First-principles data

crystal  space group  functional  valence spin splitting [meV]  valence spin splitting coefficient α [eV Å]  conduction spin splitting [meV]  conduction spin splitting coefficient α [eV Å]
GaSc₂F₉  P3̄m1, no. 164  r2SCAN + spin-orbit coupling  0.00  0.00  0.00  0.00